DFT results

Formula & Symmetry & Case & Functional & Surface energy γ [J/m^2] \\
\hline
ZnNiCa & P$\bar{6}$2m, #189 & (21$\bar{3}$1)-oriented surface, ISPIN = 1 & r2SCAN & 0.9 \\
La2IrCu & P21/m & (101) surface & r2SCAN & 0.8 \\